{"compound": "amorphous SiO₂ surface with an OH density of 4.1 nm⁻²", "system": "reaction PH2(tBu) → C4H10P* + H* (by P-H scission, with the H going to the surface's O, opening one of the surface's Si-O bonds; PH2(tBu) = (tert-butyl)phosphine), 10 Pa gas pressure, 1.45 nm² cell", "method": "transition-state theory on optB88-vdW//r2SCAN+rVV10", "remark": "r2SCAN+rVV10 missed its lab check on sticking probabilities; a lower path may exist; one patch of a glass that a learned potential made; the product can fall back, so it assumes a further step that takes 1 s; the slab has a lower form; with estimated vibrations", "log10 of the net rate per site in s⁻¹, ignoring competing reactions (150 °C)": -20.3, "log10 of the net rate per site in s⁻¹, ignoring competing reactions (250 °C)": -18.7, "log10 of the net rate per site in s⁻¹, ignoring competing reactions (350 °C)": -18.0, "log10 of the net rate per site in s⁻¹, ignoring competing reactions (450 °C)": -17.5}